crystal, space group, case, method, remark, result
Ta on Ni's site in amorphous Ni55W45, -, mean over sites, DFT-r2SCAN, not checked against measurements; a learned potential made the glass; only 1 site gave a value; sites were chosen for an easy hop of the host's atom, energy barrier for hopping into an adjacent Ni vacancy 0.13 eV
the aqueous cleavage of the Ti-O bond of Ti(OSiH3)2(OH)-OSiH3 (a cluster model of a silicate of Ti) by HF with H3O⁺, -, "3 further explicit waters, etchant at 1 mol/L, its parts already together, a path on which the metal first binds the new group", r2SCAN-D4/SMD//B3LYP-D4, "this method missed its lab check; in ωB97M-V/SMD it lies below a neighboring minimum, so is no barrier from that side; includes the metal's uptake of water; the metal may hold too few waters; forms with a further bridge, which can be much lower, were left out", "relative free energy of the second transition structure (H transfer) at 25 °C, with the sum of the isolated reactants set to zero -26.2 kJ mol⁻¹"
a-InGaZnO (In:Ga:Zn = 1:3:2), -, "O atom (neighbours Zn at 1.93 Å (which has 4 O), Zn at 1.96 Å (4 O), Ga at 2.00 Å (5 O), Ga at 2.08 Å (5 O); 2.51 Å from the defect) at interstitial H (charge -1; as H on metal; nearest metals Ga at 1.6 Å, Zn at 2.3 Å, Zn at 2.4 Å, Ga at 2.7 Å and Zn at 3.1 Å)", DFT-r2SCAN, such values missed their lab check; a learned potential made the glass; usually not the lowest form at this charge, ¹⁷O quadrupolar coupling constant C_Q 2.29 MHz; quadrupolar asymmetry parameter ηQ 0.78
InAlP₂, P4̄m2, "Ge at the Al position (Ge_Al), Δμi = 0 for all elements, relative to the elemental phases", DFT-HSE06, not checked against measurements, energy of defect formation with the Fermi level at the gap centre 1.71 eV; favoured charge state with the Fermi energy at the middle of the band gap 1 e; defect formation energy of the +1 charge state for EF at the valence band edge 0.58 eV; defect formation energy of the 0 charge state for EF at the valence band edge 2.50 eV; defect formation energy of the -1 charge state for EF at the valence band edge 4.59 eV
BP (F-43m) at 6.25% Se occupancy of the P site (2.7×10²¹ Se atoms per cm³), -, "neutral dopants arranged periodically, fixed undoped r2SCAN cell, without spin-orbit interaction", LAK on r2SCAN geometries, not checked against measurements, number of delocalised electrons contributed per dopant 1
2H-WSe₂ (P63/mmc) containing 2.0×10²¹ cm⁻³ substitutional Br_Se defects (6.25% of Se sites), -, "ordered uncharged dopants in a bulk layered crystal, r2SCAN+rVV10-optimized lattice of the undoped material, spin-orbit effects ignored", HSE06 on r2SCAN+rVV10 geometries, "not checked against measurements; the band is ill-defined at some k-points; the mass is rough, as the band is strongly mixed", band velocity at the Fermi surface normalized to the undoped band's (corrected for the dopant array's band folding) 0.85
α-cristobalite SiO2(101) with 4.9 single silanols per nm², -, "band of the umbrella of CH3 bonded to N (one mode per cell) at the reacting site before the step O-Hf(NEtMe)(OH)2* + H2O → O-Hf(OH)3* + HNEtMe (earlier: Hf(NEtMe)4 binds at O-H and loses NEtMe as HNEtMe, then H2O replaces the grafted group's NEtMe with OH, releasing HNEtMe (twice)), 1.6 nm² cell", rev-vdW-DF2, not checked against measurements, surface-normal component of the infrared intensity per cell 2.9 km/mol
amorphous In-Zn oxide (In:Zn = 5:1), -, "O atom (bonded to 3 In and 1 Zn; 3.85 Å from the defect) at an O vacancy (charge +2; the missing O was bonded to 2 In and 1 Zn; nearest metals Zn at 2.3 Å, In at 2.3 Å, In at 2.5 Å, Zn at 3.0 Å and Zn at 3.1 Å)", DFT-r2SCAN, such values missed their lab check; a learned potential made the glass, ¹⁷O quadrupolar coupling constant C_Q 2.11 MHz; quadrupolar asymmetry parameter ηQ 0.14
β-Si₃N₄(0001) functionalized with NH₂ at 6.0/nm² and NH at 6.0/nm², -, "band of the scissor of NH2 bonded to Hf and Si (2 modes per cell) at the reacting site after the step N-H* + N-Hf(NH2)3* → (N)2Hf(NH2)2* + NH3 (earlier: HfCl4 binds at N-H and loses Cl as HCl, then NH3 replaces the grafted group's Cl with NH2, releasing HCl (three times)), lateral cell size 1.5 nm²", DFT-PBEsol, such values missed their lab check in r2SCAN+rVV10; the product may have lower forms, intensity-weighted centroid of the harmonic frequencies 1491 cm⁻¹
reaction Al(CH3)2Cl* → Al(CH3)2* + Cl* on Al-terminated γ-TiAl(110) precovered with 8.8 CH3 per nm², -, simulation cell of 1.37 nm² in the surface plane, rev-vdW-DF2, "this method missed its lab check on clean surfaces' barriers; the surface itself rearranges; the layer rearranges into a lower form than its reference; an adsorbed state may be short-lived; the layer has a lower arrangement that the search missed; the barrier may be too high, as the path starts above the reactants' lowest state; the saddle has no imaginary mode on a rigid slab; counts from the reactant's rearranged layer; the top may be too high, as its layer is in a higher form than the reactant's; the search may have missed a lower arrangement of the layer; may include a further rebuilding of the surface; the layer is metastable", activation energy from the adsorbed reactant 1.27 eV
interstitial O near the interface of amorphous SiO2 on amorphous InGaZnO4 (model 2), -, "4.0 Å into the amorphous InGaZnO4 from interface 2, bonded to 2 In + 1 Zn at charge +2, bonded to 2 In + 1 Zn at charge -2", DFT-HSE06, one site in one model; a metastable level; the glass itself may hold the carrier; the defect moves or rebonds away from this site; not converged with the cell's size; its depth differs with its charge; this method missed its lab check; includes rebonding, mass-weighted distortion ΔQ (0/-1) 21.7 amu^½ Å
diamond cubic Si, Fd-3m, "Au on Si's site next to interstitial Mn, charge +1, spin 3/2, about C3v symmetry", PBEsol on HSE06 geometries, may be spin-contaminated; sensitive to the k-mesh, total net spin on gold atoms -0.11 electrons; total net spin on manganese atoms 2.94 electrons; total net spin on silicon atoms 0.17 electrons
reaction Ir(C2H4)2(acac)(g) + 2 N2H4(g) → Ir(s) + 3/2 C2H4(g) + 4 HCN(g) + 2 CO(g) + 13/2 H2(g), -, acac: acetylacetonate, ωB97M-V with measured sublimation enthalpies, this method missed its lab check, reaction enthalpy at 298 K 5.13 eV
"uncharged 180° domain wall in an SnS-type monolayer of Sn2SeTe (Sn and Se above, Sn and Te below)", -, "two domain walls in 6 unit cells, started at a row with the metal on top", DFT (LDA), "not checked against measurements; the walls overlap; the wall may be at a saddle, and functionals differ widely", domain wall energy (negative if stripe domains are favored) 6.70 meV/Å; polar displacement ratio u_max/u0 (peak between walls over uniform layer) 0.34
F_ads on the Se surface of free-standing monolayer 2H-WSSe (Janus), -, -, DFT-HSE06, such values missed their lab check, acceptor ionization energy (0/-1) 0.70 eV; acceptor level (0/-1) below Ec 1.54 eV; (0/-1) transition level referenced to vacuum -5.11 eV
Bi₃SbTe₆, R3̄m, "B at the Te position (B_Te), chemically ordered alloy, 3a site, 6 Bi neighbors, mean bond length 3.26 Å", r2SCAN+rVV10, -, "nearest-neighbour B–Te distance, charge state +5 2.28 Å; displacement of B from the lattice site in charge state +5 5.03 Å; nearest-neighbour B–Bi distance, charge state -3 2.71 Å; displacement of B from the lattice site in charge state -3 0.00 Å"
Mn_Ni at the Σ7 (321)[1̄11] STGB in CsCl-type NiAl, -, 1.09 solute atoms/nm², DFT-r2SCAN, -, "nearest-neighbor Mn-Al distance (shortest) 2.49 Å; nearest-neighbor Mn-Ni distance (shortest) 2.58 Å; Bader charge on the manganese solute -0.11 e; segregation-induced normal expansion of the grain boundary, relative to the undecorated boundary 0.04 Å; Mn solute magnetic moment 3.54 Bohr magnetons"
H₂O* → OH* + H* on Ru(0001) already carrying 2.0 × 10¹⁴ CH₂CHCHCH₂/cm², -, simulation cell of 1.02 nm² in the surface plane, optB88-vdW//rev-vdW-DF2, not checked against measurements, ΔE of reaction with adsorbates at infinite separation -0.51 eV
zircon-type HfSiO₄, -, "Si antisite on the Hf site (Si_Hf), N↑ − N↓ equivalent to 1 μB at q = +1 and 0 μB at q = 0", DFT-r2SCAN, the same atoms are lower as another defect; this method missed its lab check, donor level (+1/0) above Ev 0.08 eV; donor ionization energy (+1/0) 5.92 eV
β-Ga₂O₃, C2/m, "complex formed by N at the O position and Li at the Ga position (N_O–Li_Ga), charge +2, spin 1/2, on the Ga site with 4 O at a mean 1.84 Å and the O site with 3 Ga at a mean 1.87 Å, about C1 symmetry, nucleus: Ga with 4 O at 1.83 to 1.88 Å, 5.49 Å from the atom with the most spin", PBEsol on HSE06 geometries, -, ⁶⁹Ga quadrupole coupling constant 14.4 MHz; net spin within the atom's Voronoi cell 0.002 electrons
BN, F-43m, "vanadium (V, which isn't a vacancy) on B's site, charge 0, spin 1, about Td symmetry, nucleus: N with 4 B at 1.54 to 1.57 Å, 3.98 Å from the atom with the most spin, mean of 12 alike", DFT-HSE06, -, ¹⁴N Fermi contact hyperfine constant 0.31 MHz; dipolar hyperfine coupling T of ¹⁴N (A∥ = A_iso + 2T) 0.10 MHz; ¹⁴N quadrupole coupling constant e²qQ/h -0.37 MHz; electric field gradient asymmetry parameter 0.09; net spin within the atom's Voronoi cell 0.001 electrons
hexagonal GaN, -, "complex formed by an interstitial H atom and S at the N position (Hᵢ–S_N), total spin moment of 1 μB in the +1 charge state and 0 μB in the 0 charge state, with a metastable structure in the +1 charge state", DFT-r2SCAN, one charge is never the lowest (negative U); the pair isn't bound at some charges; this method missed its lab check, donor level (+1/0) above Ev 0.79 eV; donor ionization energy (+1/0) 1.58 eV
Pca2₁ HfO₂ with Sr on 6.25% and Ta on 12.5% of the cation sites, -, "fully relaxed Hf₂₆Ta₄Sr₂O₆₄ supercell, one special quasi-random structure", DFT (LDA), not checked against measurements, arithmetic mean of the Voigt and Reuss bulk moduli 225 GPa; Hill-averaged shear modulus 107 GPa
interstitial Ir in a-SiOₓ with stoichiometry parameter x = 1.75, -, "total charge 0, sample mean over the set of cells", r2SCAN+rVV10 on r2SCAN geometries, not checked against measurements; the glass is a bond-switching model, barrier for 10 Å migration out of its deepest site 3.17 eV